Computed values

Ca<sub>2</sub>ZrTiO<sub>6</sub> [No. 87]
functional: r²SCAN
remark: doubtful: it includes the strain energy of another functional's geometry
ΔE<sub>f</sub>: -3.51 eV per atom